gaseous C2H3Cl, name: chloroethylene by binary-encounter-Bethe (BEB) theory on G0W0 levels//ωB97X-D3(BJ) (remark: not checked against measurements) => ⟨σ_ion v⟩ for Maxwellian electrons at kT_e = 2 eV 1.8e-16 m³/s, ⟨σ_ion v⟩ for Maxwellian electrons at kT_e = 3 eV 1.6e-15 m³/s, ⟨σ_ion v⟩ for Maxwellian electrons at kT_e = 5 eV 1.1e-14 m³/s, ⟨σ_ion v⟩ for Maxwellian electrons at kT_e = 10 eV 5.8e-14 m³/s
gaseous Hf(CF3)Cl3, name: trichloro(trifluoromethyl)hafnium by binary-encounter-Bethe (BEB) theory on G0W0 levels//ωB97X-D3(BJ) (remark: not checked against measurements) => ⟨σ_ion v⟩ for Maxwellian electrons at kT_e = 2 eV 1.8e-16 m³/s, ⟨σ_ion v⟩ for Maxwellian electrons at kT_e = 3 eV 2.1e-15 m³/s, ⟨σ_ion v⟩ for Maxwellian electrons at kT_e = 5 eV 1.8e-14 m³/s, ⟨σ_ion v⟩ for Maxwellian electrons at kT_e = 10 eV 1.1e-13 m³/s
gaseous AlF3(py), name: trifluoro(pyridine)aluminium by binary-encounter-Bethe (BEB) theory on G0W0 levels//ωB97X-D3(BJ) (remark: not checked against measurements) => ⟨σ_ion v⟩ for Maxwellian electrons at kT_e = 2 eV 1.5e-16 m³/s, ⟨σ_ion v⟩ for Maxwellian electrons at kT_e = 3 eV 1.7e-15 m³/s, ⟨σ_ion v⟩ for Maxwellian electrons at kT_e = 5 eV 1.5e-14 m³/s, ⟨σ_ion v⟩ for Maxwellian electrons at kT_e = 10 eV 9.5e-14 m³/s
gaseous BH3(SMe2), name: (dimethyl sulfide)trihydridoboron by binary-encounter-Bethe (BEB) theory on G0W0 levels//ωB97X-D3(BJ) (remark: not checked against measurements) => ⟨σ_ion v⟩ for Maxwellian electrons at kT_e = 2 eV 3e-16 m³/s, ⟨σ_ion v⟩ for Maxwellian electrons at kT_e = 3 eV 2.7e-15 m³/s, ⟨σ_ion v⟩ for Maxwellian electrons at kT_e = 5 eV 1.8e-14 m³/s, ⟨σ_ion v⟩ for Maxwellian electrons at kT_e = 10 eV 9.6e-14 m³/s